First-principles data

r2SCAN+rVV10 run on Na2O2 (#175) finished: D_calc = 2.23 g/cm^3, energy above the lowest-energy combination of other phases = 94 meV atom⁻¹, cohesive energy per atom = 3.13 eV/atom; vs expt.: Na2O2 (hexagonal, P-62m): density 2.6 g/cm³
r2SCAN meta-GGA run on tetragonal Na3PS4 finished: D_calc = 2.22 g/cm^3, energy above the lowest-energy combination of other phases = -46 meV atom⁻¹, cohesive energy per atom = 3.36 eV/atom; vs expt.: Na3PS4 (cubic, I-43m): density 2.2 g/cm³ (approximate value)